PET-MAD-S 1.6+D3(BJ) (machine-learned potential) gives LaOBiS2 (P4/nmm, no. 129) (+0.75% uniaxial strain along [110]) a V/N of 22 Å3/atom. GGA-PBEsol gives strontium zirconium oxide (SrZrO3) (P4mm, no. 99) (on the lattice of SrTiO3) a calculated band gap Eg of 3.4 eV. LDA (VWN) predicts that Zn2SSe (P-4m2) has a calculated Eg^dir of 1.439 eV. LDA predicts that β-PdBi2 (remark: without LO-TO splitting) has a highest optical phonon frequency at Γ of 109 cm⁻¹. r²SCAN gives Cd3Zn3S5Te (P3m1) a V/N of 24 Å3/atom. GGA-PBEsol predicts that D019 Co3W (P6_3/mmc, no. 194) has a calculated band gap Eg of 0.0 eV. rev-vdW-DF2 predicts that AlGaBN3 (Cm, no. 8) (at 8 GPa) has an effective mass of electrons of 0.59 m₀. PET-OMAD-S (machine-learned potential) gives Al7CuW2Ta (Cm, no. 8) a V/N of 15 Å3/atom. GGA-PBEsol predicts that NiCu2Ir (P3m1, no. 156) (remark: doubtful: it includes the strain energy of another functional's geometry) has a formation energy from the elements of 0.1 eV atom⁻¹. PET-OMat-S (machine-learned potential) gives GaIn2As3 (I-4m2, no. 119) a lowest zone-centre optic mode frequency (negative when imaginary) of 50.40 cm⁻¹. LDA predicts that ZrSi4C3Ge2 (P3m1) (remark: doubtful: it includes the strain energy of another functional's geometry) has a formation energy from the elements of 0.0 eV atom⁻¹. GGA-PBEsol predicts that SnCuAg2 (Pmm2, no. 25) (-0.8% biaxial strain in the (001) plane) has a mean density of states in a window of roughly ±0.2 eV centred on EF of 0.276 states/eV per atom and an average in-plane stress (σxx + σyy)/2 (tensile > 0) of -0.843 GPa. r²SCAN predicts that Cs2SiBrI5 (I4mm, no. 107) (remark: doubtful) has a hole effective mass mh* harmonically averaged over directions of 0.883 m₀. GW (G0W0@PBE) predicts that InAlN2 (P-6m2) has a calculated Eg^dir of 1.708 eV. Measurements on Al0.5In0.5N (alloy, wurtzite, P63mc) find an optical gap of 2.56 eV (film, sputtered on sapphire, degenerate n-type 10^20-10^21 cm-3, Burstein-Moss shifted). GGA-PBE predicts that elemental gallium (Ga) (Cmce, no. 64) (at 2 GPa) has a lowest zone-centre optic mode frequency (negative when imaginary) of 73.88 cm⁻¹. GGA-PBEsol predicts that ZnMgO2 (R-3m, no. 166) (remark: without LO-TO splitting) has a highest optical phonon frequency at Γ of 535 cm⁻¹.